[DFT-r2SCAN] Ta2AuC (space group P63/mmc): V/N = 14.7 Å3/atom
[DFT-r2SCAN] MgSn4 (space group I4/mmm): V/N = 29.3 Å3/atom